Computed values

DFT-HSE06 gives iron substituting for ruthenium (Fe_Ru) in rhombohedral NaBa3RuO6 in R-3c, No. 167 (1 out of 4) (remark: not the ground state) a calculated largest spacing between adjacent energy levels near the Fermi level of 2.503 eV, a calculated E_gap (HOMO-LUMO) of 2.503 eV and a total magnetization of the cell of 12 Bohr magnetons.